| formula | space group | theory | remark | result |
|---|---|---|---|---|
| Mg3O6Te | R3, rhombohedral | DFT (r2SCAN) | - | cell volume per atom 10.6 Å3/atom |
| AlN: AlN with 1 O and 2 Si added, and 2 Al removed, in charge state −2, structure 1dd866 | - | PBEsol | - | energy relative to the initial configuration -1.72 eV |
| Hf2NOP(01-11) slab | P3m1, trigonal | DFT (r2SCAN) | may be polar | surface energy γ 1.13 J/m² |
| NaPt3(111) slab | Pm-3m, cubic | DFT (PBE) | - | WF 3.81 eV |